Computed values

Task: estimate the r2SCAN+rVV10 result for Br9Cs3La2 in R-3c, rhombohedral.
Answer: energy above the convex hull 44 meV/atom, E_coh 3.91 eV per atom and mass per unit volume 4.31 g/cm3

Task: estimate the HSE06 result for Cs2SeCl6 in Fm-3m.
Answer: calculated Eg (direct) 3.50 eV and calculated Eg^SOC 3.26 eV

Task: estimate the r²SCAN result for Zr3PdCu2 in P4/mmm.
Answer: NN Zr–Cu separation 2.81 Å and NN Zr–Pd separation 2.89 Å

Task: estimate the r²SCAN result for CaS4Ti2 in P-1, triclinic.
Answer: magnetic moment per atom 0.00 μ_B/atom

Task: estimate the r2SCAN+rVV10 result for Ce3LaRb4Te8 in R-3m, rhombohedral.
Answer: calculated VBM–CBM gap 1.00 eV

Q: What does r²SCAN give for ordered ZrAs0.2P0.8 in Immm, orthorhombic?
A: The CIELAB lightness L* is 67, the a* is 1, the b* (CIELAB color) is -4 and the colour coordinate C* (CIELAB) is 4.

Task: estimate the r²SCAN result for Cs2Mg(SO4)2·6H2O in P21/c, monoclinic.
Answer: bulk-to-shear modulus ratio 2.83, longitudinal acoustic velocity 3.79 km/s, shear wave velocity 1.86 km/s, average sound velocity 2.09 km/s, Debye temperature TD 274 K and glass limit of κ_lat 0.81 W/m·K

Q: What does r²SCAN give for MnPdPt2 in I4/mmm, tetragonal?
A: The magnitude of the Pd quadrupole coupling constant is 55.7 MHz and the highest zero-field quadrupole resonance frequency of the Pd nuclei is 16.7 MHz.

Task: estimate the r²SCAN result for YCo2Cu in R3m.
Answer: bare Drude plasma energy 3.78 eV, smallest principal value of unscreened ħω_p 3.02 eV, first (lowest) plasmon energy 12.82 eV, plasmonic quality factor −ε1/ε2 at 633 nm 0.09, solar absorptance of an opaque sample 42 % and luminous transmittance of a 10 nm thick film 23 %

Task: estimate the r²SCAN result for Cr3S2Se2 in C2/m, monoclinic.
Answer: d ln μ/d ln V of the magnetic moment μ 0.36 and inverse volume compressibility 78.8 GPa

Q: What does r²SCAN give for Na3Cu(NO3)(P2O7)·3H2O in P21/m, monoclinic?
A: The elastic stiffness C46 is -3.9 GPa.

Q: What does r2SCAN+rVV10 give for MnS6V2 in C2/m, monoclinic?
A: The d ln μ/d ln V of the magnetic moment μ is 0.33 and the inverse volume compressibility is 34.7 GPa.

Task: estimate the r²SCAN result for 1H-CaAlSi in P-6m2.
Answer: magnitude of the Al quadrupole coupling constant 3.58 MHz, highest zero-field quadrupole resonance frequency of the Al nuclei 1.08 MHz, electric field gradient Vzz at Si 0.22 ×10²¹ V/m² and ηQ(Si) 0.00

Task: estimate the r2SCAN+rVV10 result for C16H18OS in P-1, triclinic.
Answer: average Bader charge of C 0.02 e, average Bader charge of H 0.04 e, average Bader charge of O -1.20 e and average Bader charge of S 0.05 e

Q: What does r2SCAN+rVV10 give for Se11Ta2Tl4 in P-1, triclinic?
A: The energy above the convex hull is 0.0 meV/atom, the E_coh is 3.84 eV per atom, the mass per unit volume is 7.11 g/cm3 and the heat of formation with spin-orbit effects included is -0.527 eV per atom.

Task: estimate the r2SCAN+rVV10 result for C9H19AlN2 in Pmmn, orthorhombic.
Answer: electric field gradient Vzz at N 5.68 ×10²¹ V/m², ηQ(N) 0.10, magnitude of the N quadrupole coupling constant 2.81 MHz, highest zero-field quadrupole resonance frequency of the N nuclei 2.18 MHz, electric field gradient Vzz at Al 4.54 ×10²¹ V/m² and ηQ(Al) 0.58

Q: What does r²SCAN give for Au2Ba6NiPt in R3, rhombohedral?
A: The ⟨V_Bader⟩(Ba) is 37.7 Å³, the ⟨V_Bader⟩(Ni) is 40.8 Å³, the ⟨V_Bader⟩(Pt) is 45.2 Å³ and the ⟨V_Bader⟩(Au) is 49.0 Å³.

Q: What does r2SCAN+U+rVV10 give for InTiVI6 in C2?
A: The m*h,∥c is 0.48 m_e, the hole effective mass along [010] is 0.56 m_e and the hole effective mass along the a axis is 0.57 m_e.

Q: What does r²SCAN give for N2SbSc3 in P63/mmc, hexagonal?
A: The calculated VBM–CBM gap is 0.00 eV.

Task: estimate the r²SCAN result for anti-post-perovskite NPV3.
Answer: ⟨V_Bader⟩(V) 9.4 Å³, ⟨V_Bader⟩(P) 16.9 Å³ and ⟨V_Bader⟩(N) 9.7 Å³

Task: estimate the r²SCAN result for O28S8Sr2Ti in P21/c, monoclinic.
Answer: energy offset between the first and second valence bands 0.00 eV

Q: What does r²SCAN give for La2MoCrC3 in Cm?
A: The calculated VBM–CBM gap is 0.00 eV.

Q: What does r²SCAN give for BiLi3O3 in P-1, triclinic?
A: The hole effective mass at 13° from the c* axis is 1.6 m_e, the hole effective mass along a direction 18° from [110] is 8.9 m_e and the hole effective mass along a direction 21° from [1−10] is 14 m_e.

Q: What does HSE06 give for Li3ZrV2S6 in C2/m?
A: The calculated Eg (direct) is 1.13 eV.

Task: estimate the r2SCAN+rVV10 result for K3NpSc2Te6 in C2/m, monoclinic.
Answer: DOS-weighted average of E − E_VBM over occupied Np 5f states -0.51 eV, Te 5s orbital occupancy per atom 1.7, DOS-weighted average of E − E_VBM over occupied Te 5s states -10.65 eV, Te 5p orbital occupancy per atom 4.8 and DOS-weighted average of E − E_VBM over occupied Te 5p states -2.25 eV

Q: What does r²SCAN give for BaNi5 in P6/mmm, hexagonal?
A: The formation energy per atom is 0.12 eV per atom.

Task: estimate the r²SCAN result for Y4Ga2O in I4/mmm.
Answer: R at λ = 450 nm 42 %, R at λ = 550 nm 47 %, R at λ = 633 nm 48 % and R at λ = 650 nm 48 %

Q: What does HSE06 give for Ag2Br8CaCe in P2/m, monoclinic?
A: The calculated Eg (direct) is 1.16 eV, the calculated Eg^SOC is 1.04 eV and the calculated smallest direct gap including spin–orbit coupling (SOC) is 1.04 eV.

Task: estimate the r²SCAN result for AuGe2Zr in P4/nmm, tetragonal.
Answer: N(EF) with SOC 0.40 per eV per atom

Task: estimate the r²SCAN result for BaPd in Pnma, orthorhombic.
Answer: real part of the dielectric constant at a wavelength of 633 nm 3.2 and absorptive part ε2 of the complex permittivity for 633 nm light 11

Task: estimate the r²SCAN result for Ho2InNi2 in Cmmm, orthorhombic.
Answer: bulk modulus 87 GPa

Task: estimate the r2SCAN+rVV10 result for C9H15NO2 in P1, triclinic.
Answer: N 2p orbital occupancy per atom 3.8 and DOS-weighted average of E − E_VBM over occupied N 2p states -4.94 eV